First-principles data

crystal; space group; system; functional; result
Ca2VPt7P3; I-4m2; (116) surface; RPBE; "hydrogen adsorption energy calculated with the RPBE functional -0.32 eV; sulfur adsorption energy calculated with the RPBE functional -1.514 eV; ΔE_H* − ΔE_S* (RPBE) 1.19 eV"
Mg₂CdZn₂S₅; #119; -; hybrid DFT (HSE06); "computed smallest direct band-gap energy E_g,dir 3.38 eV; computed E_g^SOC 3.36 eV"
Dy₂InTe; #63; V(In)⁰ defect, In-rich growth conditions; DFT (r2SCAN); formation energy E_f 2.63 eV
ScCu3; I4/mmm; (112) surface; the study of adsorption in HSE06+D4 (starting from r2SCAN's structures); S adsorption energy (HSE06+D4) -3.17 eV
LaAuZn₃; #63; -; DFT (r2SCAN); formation enthalpy -0.51 eV atom⁻¹
AgZnInTe₃; #20; -; hybrid DFT (HSE06); computed bandgap energy 1.21 eV
MgRu₂Sb(3 3 1) surface; #225; -; r2SCAN+rVV10; specific surface energy 2.20 J/m2
Cs₈Cu₁₆IrV₇Se₃₂; #1; -; r2SCAN+rVV10; bulk modulus B_0 23 GPa
ScInTe₃; #160; -; DFT (r2SCAN); formation enthalpy -0.94 eV atom⁻¹
beta-SbBr₃; -; -; r2SCAN+rVV10; net spin moment 0.00 Bohr magnetons per atom
W₄GaC₂; #63; -; DFT (r2SCAN); formation enthalpy 0.18 eV atom⁻¹
Mn₆Fe₇; #166; -; DFT (r2SCAN); "largest local moment 3.82 μB; μ_0M_s 0.00 T; abs((N_↑ − N_↓)/(N_↑ + N_↓)) at E_F 0.00 %"
Li₃₂Ta₃₁SbO₆₄; #187; -; hybrid DFT (HSE06); computed bandgap energy 1.42 eV
AgCdInSe₃; #122; start: HSE06; G0W0 from HSE06; "lowest direct HSE06+G0W0 bandgap 1.37 eV; minimum direct gap minus fundamental gap (G0W0 on HSE06) 0.00 eV"
Sr₂VN₃; #15; -; the study of doping limits (r2SCAN, against HSE06's band edges); "n-type doping limit below the CBM -0.91 eV; p-type doping limit above the VBM 0.46 eV; lower of the two doping limits, each measured into the gap from its band edge -0.91 eV"
InVO4; Cmcm; (011) surface; DFT (r2SCAN); H₂O adsorption energy (r2SCAN) -1.24 eV